First-principles data

amorphous HfO2 with 6.7 OH per nm², reaction O-Hf(NMe2)3* + H2O → O-Hf(NMe2)2(OH)* + HNMe2 (co-reactant's ligand exchange; following O-H* + Hf(NMe2)4 → O-Hf(NMe2)3* + HNMe2; the grafted Hf is bonded to one O and one OH of the surface), 1.19 nm² cell
functional: transition-state theory on ωB97M-V//r2SCAN+rVV10
remark: r2SCAN+rVV10 missed its lab check on barriers; a barrierless path may exist; one patch of a glass that a learned potential made; the barrier may be largely the molecule's release from another site
base-10 logarithm of the rate constant (s⁻¹) at 100 °C, with the adsorbed state as the initial state: 8.5
base-10 logarithm of the rate constant (s⁻¹) at 200 °C, with the adsorbed state as the initial state: 9.4
base-10 logarithm of the rate constant (s⁻¹) at 300 °C, with the adsorbed state as the initial state: 10.0
base-10 logarithm of the rate constant (s⁻¹) at 400 °C, with the adsorbed state as the initial state: 10.4

otherwise H-covered Si0.5Ge0.5(001)-2×1, reaction SiHCl3(g) → SiHCl2* + Cl* (dissociative adsorption) at the two atoms of one dimer (bare Si and bare Si), 2.46 nm² cell
functional: transition-state theory on r2SCAN+rVV10
remark: this method missed its lab check on barriers; one random arrangement of the alloy
base-10 logarithm of the rate constant (s⁻¹) at 800 °C, with the adsorbed state as the initial state: 10.6
base-10 logarithm of the rate constant (s⁻¹) at 1000 °C, with the adsorbed state as the initial state: 10.8

alpha-cristobalite SiO2 (101) surface, single silanol coverage 4.9 /nm², reaction O-AlMe2* + H2O → O-AlMe(OH)* + CH4 (co-reactant's ligand exchange; following O-H* + AlMe3 → O-AlMe2* + CH4; the grafted Al is bonded to one O and one OH of the surface), A = 1.63 nm² per surface cell
functional: transition-state theory on RPBE//r2SCAN+rVV10
remark: r2SCAN+rVV10 missed its lab check on barriers
base-10 logarithm of the rate constant (s⁻¹) at 400 °C, with the adsorbed state as the initial state: 5.8

(100) germanium with a 2×1 dimer reconstruction and every dimer atom singly H-terminated, etch step (*Ge)GeF3 + HF(g) + H2O(g) → *GeH + GeF4(g) + H2O(g) (HF breaking the last Ge-Ge back bond, with H2O as the proton's relay; once the site has reacted with 2 HF), simulation cell of 1.28 nm²
functional: transition-state theory on HSE06-D3(BJ)//r2SCAN+rVV10
remark: r2SCAN+rVV10 missed its lab check on barriers
log10 of the forward rate constant (s⁻¹) at 25 °C, starting from the adsorbed reactant: -28.2
log10 of the forward rate constant (s⁻¹) at 250 °C, starting from the adsorbed reactant: -11.6
log10 of the forward rate constant (s⁻¹) at 600 °C, starting from the adsorbed reactant: -2.7

otherwise unpassivated Si(001)-(2×1), reaction AsH2* → AsH* + H* (decomposition of an adsorbed fragment; the group's H moves to a surface Si atom that is two bonds from its site, and its As atom bonds to a surface Si atom that is two bonds from its site) at the two atoms of one dimer (Si-AsH2 and Si-H), A = 2.36 nm² per surface cell
functional: transition-state theory on HSE06-D3(BJ)//r2SCAN+rVV10
remark: r2SCAN+rVV10 missed its lab check on barriers; a bare dimer is flat rather than buckled in some state; a spin crossing wasn't calculated
log₁₀ of the first-order rate constant for barrier crossing at 400 °C, in s⁻¹: 7.0
log₁₀ of the first-order rate constant for barrier crossing at 600 °C, in s⁻¹: 8.4
log₁₀ of the first-order rate constant for barrier crossing at 800 °C, in s⁻¹: 9.2
log₁₀ of the first-order rate constant for barrier crossing at 1000 °C, in s⁻¹: 9.8

otherwise clean Si(001)-2×1 with one P atom occupying the closest equivalent top site that is not bonded to the site, reaction SiH2Cl* → SiHCl* + H* (decomposition of an adsorbed fragment; the group's H moves to a surface Si atom that is three or more bonds from its site, and its Si atom bonds to a surface Si atom that is two bonds from its site) at the two atoms of one dimer (Si-SiH2Cl and Si-Cl), A = 2.36 nm² per surface cell
functional: transition-state theory on rev-vdW-DF2//r2SCAN+rVV10
remark: r2SCAN+rVV10 missed its lab check on barriers; a bare dimer is flat rather than buckled in some state; a lower path may exist; its electronic state is in doubt
log₁₀ of the first-order rate constant for barrier crossing at 400 °C, in s⁻¹: 4.7
log₁₀ of the first-order rate constant for barrier crossing at 600 °C, in s⁻¹: 6.6
log₁₀ of the first-order rate constant for barrier crossing at 800 °C, in s⁻¹: 7.7
log₁₀ of the first-order rate constant for barrier crossing at 1000 °C, in s⁻¹: 8.5

GaN(0001) with H background coverage around the reaction site, reaction NH2* + H* → NH3(g) (recombinative desorption) at two neighbouring top atoms (Sc-NH2 and Ga-H), fractional H surface coverage 0.75, slab supercell with 1.05 nm² surface area per side
functional: transition-state theory on RPBE//r2SCAN+rVV10
remark: r2SCAN+rVV10 missed its lab check on barriers; the products lie above the transition state; the surface rearranged as it relaxed
log₁₀ of the first-order rate constant for barrier crossing at 700 °C, in s⁻¹: 4.6
log₁₀ of the first-order rate constant for barrier crossing at 900 °C, in s⁻¹: 6.2
log₁₀ of the first-order rate constant for barrier crossing at 1100 °C, in s⁻¹: 7.4

fluorinated wurtzite ZnO (10-10) surface with an F coverage of 11.9 nm⁻², ligand transfer F* + SiCl(CH3)3 → Cl* + SiF(CH3)3, which hands Cl to a top Zn atom (originally bonded to 4 F and 1 O), surface area of 1.34 nm² per cell
functional: transition-state theory on HSE06-D3(BJ)//r2SCAN+rVV10
remark: r2SCAN+rVV10 missed its lab check on barriers; the surface is metastable, as it has a lower form
base-10 logarithm of the forward rate constant in s⁻¹ at 150 °C, with the adsorbed state as the initial state: 4.0
base-10 logarithm of the forward rate constant in s⁻¹ at 250 °C, with the adsorbed state as the initial state: 5.6
base-10 logarithm of the forward rate constant in s⁻¹ at 350 °C, with the adsorbed state as the initial state: 6.7

ZrF4(-111) in the β phase, ligand transfer F* + Hacac → acac* + HF, which hands acac to a top Zr atom (originally bonded to 6 F), surface area of 1.80 nm² per cell
functional: transition-state theory on rev-vdW-DF2//r2SCAN+rVV10
remark: r2SCAN+rVV10 missed its lab check on barriers; a higher saddle may lie on the way; the barrier may be largely the molecule's release from another site; the products lie above the transition state
base-10 logarithm of the forward rate constant in s⁻¹ at 150 °C, with the adsorbed state as the initial state: 1.6
base-10 logarithm of the forward rate constant in s⁻¹ at 250 °C, with the adsorbed state as the initial state: 3.6
base-10 logarithm of the forward rate constant in s⁻¹ at 350 °C, with the adsorbed state as the initial state: 5.0

otherwise clean (110)-oriented In0.5Ga0.5P surface, reaction H* + H* → H2(g) (recombinative desorption) at two bonded surface atoms (Ga-H and P-H), A = 1.36 nm² per surface cell
functional: transition-state theory on HSE06-D3(BJ)//r2SCAN+rVV10
remark: r2SCAN+rVV10 missed its lab check on barriers; a higher saddle may lie on the way; one random arrangement of the alloy
log₁₀ of the first-order rate constant for barrier crossing at 400 °C, in s⁻¹: 1.1
log₁₀ of the first-order rate constant for barrier crossing at 550 °C, in s⁻¹: 3.3
log₁₀ of the first-order rate constant for barrier crossing at 700 °C, in s⁻¹: 4.9

W(110) surface, no adsorbates or surface termination groups, reaction aniline → NHPh* + H* (dissociative adsorption), A = 1.13 nm² per surface cell
functional: transition-state theory on r2SCAN+rVV10
remark: this method missed its lab check on barriers
base-10 logarithm of the rate constant (s⁻¹) at 100 °C, with the adsorbed state as the initial state: 3.2
base-10 logarithm of the rate constant (s⁻¹) at 200 °C, with the adsorbed state as the initial state: 5.4
base-10 logarithm of the rate constant (s⁻¹) at 300 °C, with the adsorbed state as the initial state: 6.8
base-10 logarithm of the rate constant (s⁻¹) at 400 °C, with the adsorbed state as the initial state: 7.8

Al(111) whose terrace holds 0.9 I atoms per nm², etch step *AlI2 + *I → AlI3(g) (the Al is an adatom, and takes I from the terrace), surface area of 1.10 nm² per cell
functional: transition-state theory on r2SCAN+rVV10
remark: not checked against measurements; a higher saddle may lie on the way; the products lie above the transition state
log10 of the barrier-crossing rate constant in s⁻¹ at 25 °C: 11.7
log10 of the barrier-crossing rate constant in s⁻¹ at 250 °C: 11.9
log10 of the barrier-crossing rate constant in s⁻¹ at 600 °C: 12.1

otherwise bare Si(001)-(2×1) with one Sb atom immediately beneath the site, reaction H* + H* → H2(g) (recombinative desorption) at the two atoms of one dimer (Si-H and Si-H), A = 2.36 nm² per surface cell
functional: transition-state theory on rev-vdW-DF2//r2SCAN+rVV10
remark: r2SCAN+rVV10 missed its lab check on barriers; a lower path may exist
log₁₀ of the first-order rate constant for barrier crossing at 400 °C, in s⁻¹: -4.3
log₁₀ of the first-order rate constant for barrier crossing at 600 °C, in s⁻¹: -0.2
log₁₀ of the first-order rate constant for barrier crossing at 800 °C, in s⁻¹: 2.4
log₁₀ of the first-order rate constant for barrier crossing at 1000 °C, in s⁻¹: 4.1

hydroxylated anatase TiO2(001), OH_t density = 4.7 nm⁻² (t = terminal), reaction O-H* + TiCl4 → O-TiCl3* + HCl (first ligand exchange), A = 1.28 nm² per surface cell
functional: transition-state theory on r2SCAN+rVV10
remark: this method missed its lab check on barriers; a more strongly bound state lies off this path; other bonds change too; the products lie above the transition state
base-10 logarithm of the rate constant (s⁻¹) at 100 °C, with the adsorbed state as the initial state: 10.8
base-10 logarithm of the rate constant (s⁻¹) at 200 °C, with the adsorbed state as the initial state: 11.2
base-10 logarithm of the rate constant (s⁻¹) at 300 °C, with the adsorbed state as the initial state: 11.5
base-10 logarithm of the rate constant (s⁻¹) at 400 °C, with the adsorbed state as the initial state: 11.7

Pt(111) whose terrace holds 3.7 Cl atoms per nm², etch step *PtCl2 + *Cl → PtCl3(g) (the Pt is an adatom, and takes Cl from the terrace), surface area of 1.07 nm² per cell
functional: transition-state theory on r2SCAN+rVV10
remark: not checked against measurements; its electronic state is in doubt; the products lie above the transition state
log10 of the barrier-crossing rate constant in s⁻¹ at 25 °C: 4.1
log10 of the barrier-crossing rate constant in s⁻¹ at 250 °C: 7.6
log10 of the barrier-crossing rate constant in s⁻¹ at 600 °C: 9.5

β-Si3N4(0001) slab with 6.0 NH2 and 6.0 NH surface sites per nm², reaction N-H* + SiH3(NMe2) → N-SiH3* + HNMe2 (first ligand exchange), in-plane supercell area of 1.50 nm²
functional: transition-state theory on HSE06-D3(BJ)//r2SCAN+rVV10
remark: r2SCAN+rVV10 missed its lab check on barriers
log_10 k(300 °C) for barrier crossing by the adsorbed reactant (k in s⁻¹): 2.8
log_10 k(400 °C) for barrier crossing by the adsorbed reactant (k in s⁻¹): 4.1

Nb(110) whose terrace holds 0.8 F atoms per nm², etch step *NbOF2 + *F → NbOF3(g) (the Nb is an adatom, and takes F from the terrace), surface area of 1.23 nm² per cell
functional: transition-state theory on rev-vdW-DF2//r2SCAN+rVV10
remark: not checked against measurements; its electronic state is in doubt; the products lie above the transition state; the saddle may be that of another motion
log10 of the barrier-crossing rate constant in s⁻¹ at 25 °C: 4.3
log10 of the barrier-crossing rate constant in s⁻¹ at 250 °C: 8.0
log10 of the barrier-crossing rate constant in s⁻¹ at 600 °C: 9.9

otherwise clean AlN(11-20), reaction NH2* → NH* + H* (decomposition of an adsorbed fragment; the group's H moves to a surface N atom that is three or more bonds from its site, and its N atom bonds to a surface Al atom that is two bonds from its site) at two bonded surface atoms (Al-NH2 and N-H), in-plane supercell area of 1.07 nm²
functional: transition-state theory on RPBE//r2SCAN+rVV10
remark: r2SCAN+rVV10 missed its lab check on barriers
base-10 logarithm of the rate constant in s⁻¹ for crossing the activation barrier at 1100 °C: 6.4
base-10 logarithm of the rate constant in s⁻¹ for crossing the activation barrier at 1350 °C: 7.3
base-10 logarithm of the rate constant in s⁻¹ for crossing the activation barrier at 1600 °C: 8.0

(10-10) face of GaN with no preadsorbed species, etch step *NH2 + *NH → *N + NH3(g) (NH3 forming from NH2 and a neighbouring NH; once the site has reacted with 3 HCl), simulation cell of 0.99 nm²
functional: transition-state theory on r2SCAN+rVV10
remark: not checked against measurements; the initial surface may have a lower form; the products lie above the transition state
base-10 logarithm of the rate constant k (s⁻¹) for crossing the activation barrier at 25 °C: -38.4
base-10 logarithm of the rate constant k (s⁻¹) for crossing the activation barrier at 250 °C: -15.9
base-10 logarithm of the rate constant k (s⁻¹) for crossing the activation barrier at 600 °C: -3.9

amorphous Si2N2O with 1.7 NH2, 3.4 OH and 3.4 NH per nm², etch step (*NH)(*O)SiF2 + HF(g) + H2O(g) → (*O)SiF3···*NH2 + H2O(g) (HF adding across the Si-N back bond, with H2O as the proton's relay; once the site has reacted with 1 HF), at the Si that starts bonded to F at 1.58, F at 1.60, O at 1.62 and N at 1.68 Å, 1.18 nm² cell
functional: transition-state theory on rev-vdW-DF2//r2SCAN+rVV10
remark: r2SCAN+rVV10 missed its lab check on barriers; a lower path may exist; its edge-sharing tetrahedra may be unusually reactive; one patch of a glass that a learned potential made; one site of one small amorphous model; the surface is metastable, as it has a lower form
log10 of the forward rate constant (s⁻¹) at 25 °C, starting from the adsorbed reactant: -8.9
log10 of the forward rate constant (s⁻¹) at 250 °C, starting from the adsorbed reactant: -0.1
log10 of the forward rate constant (s⁻¹) at 600 °C, starting from the adsorbed reactant: 4.5

adsorbate-free InP(110), reaction AsH3(g) → AsH2* + H* (dissociative adsorption; AsH2 goes to the In atom and H to the P atom) at two top atoms that surface each other across a trough (bare In and bare P), in-plane supercell area of 1.47 nm²
functional: transition-state theory on r2SCAN+rVV10
remark: this method missed its lab check on barriers
log_10 k(400 °C) for barrier crossing by the adsorbed reactant (k in s⁻¹): 10.6
log_10 k(550 °C) for barrier crossing by the adsorbed reactant (k in s⁻¹): 10.9
log_10 k(700 °C) for barrier crossing by the adsorbed reactant (k in s⁻¹): 11.1